DFT results

r2SCAN on r2SCAN+rVV10 geometries predicts that a surface Ru atom (bonded to 6 Al and 4 Ru, and to Cl of the adsorbate; level with the adsorbate-free surface's top heavy atom; one of 3 alike) beside reacted WCl5 (split into Cl3W (on Al and Ru) and 2 × Cl (on Al and Ru)) on bare RuAl(110) (coverage 1.00 per nm²) (remark: other products may be lower) has a ground-state q_Bader(Ru) of -1.58 e, a Bader charge on Ru in the core-hole state, including the charge of the hole of -1.44 e and a CLS_max − CLS_min for Ru 3d5/2 over like atoms (initial state) of 0.17 eV.

rev-vdW-DF2 predicts that CH3CH2C adsorbed on Ni/Si-terminated NiSi(111) has a d_min(C–Si), adsorbate C to surface Si of 1.98 Å, a d_C–C of the adsorbed species of 1.53 Å and a r_max(C–H), adsorbate-internal bonds of 1.11 Å.